Simulation summary

Compound	Space group	Functional	Formation energy [eV atom⁻¹]
Re4Hf9B	P6_3/mmc, no. 194	r²SCAN	-0.38
Pt3Rh3Np2	Pmmm, no. 47	r²SCAN	-0.75
Ti3ZrN	Pm-3m, no. 221	r²SCAN	-0.75
Ag6Ga2Sn	C2/c	r²SCAN	0.05
Ga2Zr5Ge	I4/mcm, no. 140	r²SCAN	-0.64
Rb2Cu(H2P2O7)2·2H2O	P-1, no. 2	r2SCAN+U	-1.88
Nb8Co	I4/mmm	r²SCAN	-0.01
RhNiTi2Sb2	R3m, no. 160	r²SCAN	-0.72
Zn2Au2Sc3	Cmmm, no. 65	r²SCAN	-0.57
InZn2Pd2	P4/mbm, no. 127	r²SCAN	-0.43
BiTl3Sb2Te6	C2/m, no. 12	r2SCAN+rVV10	-0.28
Al3Ga4Zn2	P3m1, no. 156	r²SCAN	0.12
NaTmS2O8	P2_1/m, no. 11	r²SCAN	-2.26
RhRbSeS	R3m, no. 160	r²SCAN	-0.87
NaPu2Cl8	C2/m	r2SCAN+rVV10	-2.25
La2Ir7	R-3m	r²SCAN	-0.50